Computed values

CsIO3 (space group R3m), -1.6% biaxial strain in the (0001) plane
functional: GGA-PBEsol
remark: doubtful: two programs disagree under PBEsol
electron effective mass: 0.48 electron masses

InAl4BN6 (space group Cm)
functional: PET-MAD-S 1.6 (machine-learned potential)
volume: 10.5 Å³ per atom

Ba2TbSbO6 (space group Fm-3m)
functional: HSE
largest spin moment on one atom: 5.871 μB

PtCuF4 (space group Immm), -1.5% uniaxial strain along [100]
functional: HSE
remark: doubtful: the k-mesh, or the interpolation on it, may be too coarse
magnetic moment: 0.11 μB per atom

CaRhO6Br (space group P312)
functional: PBEsol+DMFT
largest lasting moment of a d shell in the paramagnet: 0.000 μB
largest instantaneous moment of a d shell: 1.115 μB

Ta4Pt3 (space group P6/mmm)
functional: SCAN
remark: doubtful: it includes the strain energy of another functional's geometry
formation energy: -0.64 eV per atom

CaSnZn2O4 (space group Pmm2)
functional: GGA-PBEsol
volume: 15.9 Å³ per atom

Sc2S2Se (space group R-3m)
functional: rev-vdW-DF2
bulk modulus: 37 GPa

TiSiO4 (space group I41/a)
functional: HSE
computed smallest direct gap: 4.215 eV

Ge3S2Te4 (space group P3m1), +1% biaxial strain parallel to (0001)
functional: HSE
computed band gap: 0.00 eV

Sr2TiPt4Ga3 (space group P-4m2)
functional: SevenNet-l3i5 (machine-learned potential)
shear modulus (Hill average): 18.09 GPa
Young's modulus (Hill average): 51.11 GPa
elastic constant C11: 114.0 GPa
elastic constant C12: 78.65 GPa
elastic constant C13: 93.42 GPa
elastic constant C33: 134.4 GPa

LiLa2O3H (space group Immm), applied [100]–[010] shear of +4.5%
functional: DD-RSH-CAM
computed band gap: 3.81 eV

TiTe2 (space group P63mc)
functional: RPA@r2SCAN
formation energy: -0.77 eV per atom
measured: TiTe2 (P-3m1): formation enthalpy -50.9 kcal/mol

KTlI2 (space group R-3m)
functional: SOGGA11-X
computed smallest direct gap: 5.274 eV
shear modulus (Hill average): 6.05 GPa
Young's modulus (Hill average): 15.83 GPa
elastic constant C11: 20.90 GPa
elastic constant C12: 8.14 GPa
elastic constant C13: 11.64 GPa

PbAl2ZrO6 (space group P4/mmm)
functional: MACE-MPA-0 (machine-learned potential)
bulk modulus: 171 GPa

Ca6SO2Br6 (space group P-31m)
functional: r2SCAN+D3(BJ)
electron effective mass: 0.81 electron masses

MnPt7 (space group I4/mmm)
functional: r²SCAN
magnetic moment: 0.67 μB per atom

ZnTe (space group P6422), under biaxial strain of -3% in the (10-10) plane, other dimensions fixed
functional: SG4
hole mass (harmonic mean over directions): 0.143 m_e
energy relative to the unstrained cell: 21.42 meV/atom
mean in-plane stress, positive in tension: -4.747 GPa
measured: unstrained ZnTe (zincblende, F-43m): hole mass 0.65 m_e

Mg3Pb3Se5Te (space group P3m1), on the lattice of Mg3Cd3Se5Te
functional: r²SCAN
hole mass (harmonic mean over directions): 0.794 m_e

LaFe2Zn2C (space group P4/mmm)
functional: r²SCAN
formation energy: -0.09 eV per atom

Mn2CrGaO6 (space group R3)
functional: r²SCAN
volume: 9.9 Å³ per atom

HgMoIr2 (space group P4/mmm)
functional: GGA-PBEsol
volume: 15.6 Å³ per atom

AgInTeS (space group I212121), under uniaxial strain of -2% in the [100] direction
functional: r²SCAN
volume: 28.8 Å³ per atom

chalcopyrite CuGaSe2 (space group I-42d), applied [110]–[001] shear of +2.4%
functional: r2SCAN0
computed band gap: 2.20 eV
measured: unstrained CuGaSe2 (chalcopyrite, I-42d): band gap 1.63 eV (298 K, one of two listed values)

Hf2CoCu3Al2 (space group P3m1)
functional: r²SCAN
lattice constant a: 4.132 Å
lattice constant c: 7.976 Å
density: 9.299 g/cm³
mean distance to the nearest neighbour: 2.509 Å

Sr2SI2 (space group R-3m)
functional: HSE06+D3
volume: 37.5 Å³ per atom

W4NiRhAl6 (space group P-3m1)
functional: MVS
computed band gap: 0.00 eV

SO3 (space group P21/c), applied [001]–[010] shear of +2.25%
functional: PET-OMat-S+D3(BJ) (machine-learned potential)
energy relative to the unstrained cell: 0.246 meV/atom
shear stress: 0.197 GPa

Sc4Pd5In (space group P4/mmm)
functional: r2SCAN+SOC
computed band gap: 0.00 eV

Mn2IrCo2PdAl2 (space group P-4m2)
functional: PBEsol+DMFT
computed band gap: 0.00 eV

AsOF (space group P21)
functional: PET-OMAD-S+D3(BJ) (machine-learned potential)
volume: 15.4 Å³ per atom

HfS2 (space group Pca21)
functional: HSE
density: 6.893 g/cm³
mean distance to the nearest neighbour: 2.516 Å
lattice constant a: 6.343 Å
lattice constant b: 6.027 Å
lattice constant c: 6.116 Å
mean distance from the S site to its first shell of neighbours: 2.598 Å
measured: HfS2 (hexagonal, P-3m1): density 6.03 g/cm³ (theoretical density)